DFT results

orthorhombic MgHN (space group Ama2, #40), (110) facet, film thickness 5.3 Å by HSE06 → slab thickness d between the centres of the outermost atoms 5.248 Å, separation of the closest pair of atoms 1.026 Å
cubic barium calcium tungstate (space group Fm-3m, #225), (110) facet, film thickness 5.9 Å by HSE06 → EA 1.98 eV
trigonal SnGe2Se2Te (space group P3m1, #156), gallium replacing germanium (site 2 of 4), 1 out of 12 by LDA → substitution energy E_sub -0.11 eV
rhombohedral Y4Ir2Pd (space group R-3m, #166), (10-11) facet, film thickness 8.2 Å by r²SCAN+SOC → WF 2.75 eV
Mg2LaAu4Zn (space group R-3m), (10-10) surface, 5.2 Å film by r2SCAN → near-Fermi-level density of states (DOS, window half-width ≈ 0.2 eV) 0.488 states/eV per atom
triclinic Ti2Sn3SSe9 (space group P1, #1), bromine replacing selenium (site 6 of 9), 1 out of 18 by LDA (remark: doubtful: it includes the strain energy of another functional's geometry) → substitution energy E_sub -1.28 eV
tetragonal K3InBr4 (space group I4/mmm, #139), (100) facet, film thickness 6.5 Å by r2SCAN → EA 1.29 eV
rhombohedral B4PAsSb2 (space group R3m, #160), neutral antisite arsenic on the antimony sublattice (site 2 of 2), supercell of 32 atoms by r2SCAN → average outward breathing displacement of the defect's nearest neighbours -0.111 Å, displacement d_max of the most displaced host atom 0.116 Å
tetragonal ordered Mg0.75Zn0.25La (space group P4/mmm, #123) by r2SCAN → a-axis length 3.900 Å, cell length c 15.89 Å
rhombohedral ordered Mg0.2Cd0.6Zn0.2Te (space group R3m, #160), (11-20) facet, film thickness 6.8 Å by HSE06 → EA 3.39 eV
rhombohedral Ti7VC4 (space group R3m, #160), zirconium replacing titanium (site 2 of 3), 7.14% Zr-doped by HSE12s → near-Fermi-level density of states (DOS, window half-width ≈ 0.4 eV) 0.417 states/eV per atom
tetragonal Ga2SiTe (space group I-42d, #122), phosphorus replacing silicon, 1 out of 8 by MACE-MPA-0 (machine-learned potential) → substitution energy E_sub -1.04 eV
ZrFe4Si2 (space group P42/mnm), (100) surface, 3.4 Å film by PBEsol → WF 4.48 eV
tetragonal Zn3Al2Sn3N8 (space group P-4, #81), germanium replacing aluminum (site 2 of 2), 1 out of 4 by HSE06 → computed largest eigenvalue gap in the neighborhood of the Fermi level 1.533 eV, computed energy separation between the highest filled and lowest empty states 0.000 eV
orthorhombic Ti2NbMo3 (space group Amm2, #38), (010) facet, film thickness 6.5 Å by HISS → near-Fermi-level density of states (DOS, window half-width ≈ 0.2 eV) 0.771 states/eV per atom
triclinic GeSnSiC3 (space group P1, #1) by r2SCAN (remark: doubtful: the cell and its end members may not have kept one structure) → ΔH_mix relative to GeSi2C3 (Cm) and GeSn2C3 (Cm) 83.10 meV per atom
rhombohedral Ti2GaC (space group R3m, #160) by r2SCAN → near-Fermi-level density of states (DOS, window half-width ≈ 0.4 eV) 0.373 states/eV per atom
orthorhombic Co2InSn2Pb (space group Cmmm, #65) by HSE06 (remark: doubtful: it includes the strain energy of another functional's geometry) → ΔH_mix relative to CoInSn (P4/mbm) and CoSnPb (P4/mbm) 0.327 meV per atom
tetragonal SrPdZnGe2 (space group I-4m2, #119), neutral antisite zinc on the palladium sublattice, supercell of 25 atoms by r2SCAN → near-Fermi-level density of states (DOS, window half-width ≈ 0.4 eV) 0.295 states/eV per atom
monoclinic Au5Ag2Zn5 (space group C2/m, #12), cobalt replacing gold (next to 4 Ag, 2 Au and 6 Zn), 1 out of 15 by r2SCAN → a-axis length 12.08 Å, unit-cell parameter b 3.811 Å, cell length c 9.283 Å, mean distance between the dopant and its 12 nearest neighbours 2.762 Å, relative variation of the volume per atom -1.088 %
rhombohedral Sc8As3Te3Se (space group R-3m, #166), neutral interstitial tellurium, pure-element reservoirs, 30-atom supercell by r2SCAN → defect formation energy -3.56 eV
orthorhombic NaHCN2 (space group Pbcm, #57), neutral antisite nitrogen on the carbon sublattice, supercell of 40 atoms by HSE06 → average outward breathing displacement of the defect's nearest neighbours -0.080 Å, displacement d_max of the most displaced host atom 0.251 Å
tetragonal YCuAs2 (space group I4/mmm, #139), (100) facet, film thickness 7.7 Å by r2SCAN → mean nearest-neighbour distance 2.585 Å, slab thickness d between the centres of the outermost atoms 6.656 Å, separation of the closest pair of atoms 2.322 Å
eta-manganese(II) nitride by r2SCAN (remark: not the ground state) → volume 10.4 Å³ per atom